Simulation summary

When the (101) surface plane of PdPt₃ (space group I4/mmm) is calculated with DFT-r2SCAN, the workfunction is 5.17 eV.
We ran r2SCAN+rVV10 on the (114) surface of La4Pd3Bi8 (space group P-4m2) and found that its workfunction is 4.01 eV.
When the (112) surface plane of NbVP (space group Pnma) is calculated with DFT-r2SCAN, the workfunction is 4.16 eV.
When the (102) surface plane of Mg₂PdAg (space group P4/mmm) is calculated with DFT-r2SCAN, the workfunction is 4.06 eV.
We ran DFT-PBEsol on the (101) surface of β-ZrSi (space group Cmcm) and found that its workfunction is 4.18 eV.
When the (101) surface plane of In₄SbTe₃ (space group I4/mmm) is calculated with r2SCAN+rVV10, the workfunction is 4.41 eV.
We ran r2SCAN+rVV10 on the (10-14) surface of UTaC2 (space group R-3m) and found that its workfunction is 2.99 eV.
We ran DFT-r2SCAN on the (111) surface plane of B19 MoRh and found that its workfunction is 4.67 eV.
When the (10-11) surface plane of Mn5Si3-type Nb₅Si₃ is calculated with DFT-PBEsol, the workfunction is 3.95 eV.
We ran DFT-r2SCAN on the (310) surface plane of Nb₃Be₂B₄ (space group C2/m) and found that its workfunction is 4.47 eV.
When the (100) surface plane of τ-MnAl is calculated with DFT-r2SCAN, the workfunction is 4.11 eV.
We ran DFT-r2SCAN on the (103) surface of Hf4ZrC4 (space group P-1) and found that its workfunction is 3.48 eV.
When the (11-22) surface of Co2SbO6 (space group P-31m) is calculated with r2SCAN+rVV10, the workfunction is 6.18 eV.
We ran DFT-r2SCAN on the (103) surface plane of MnIrAl₂ (space group P4/mmm) and found that its workfunction is 4.25 eV.
We ran DFT-r2SCAN on the (21-31) surface plane of YRu₃Si₂ (space group P6/mmm) and found that its workfunction is 4.44 eV.
We ran r2SCAN+rVV10 on the (110) surface plane of Ca₁₁Cu₄In₉ (space group Cmmm) and found that its workfunction is 2.65 eV.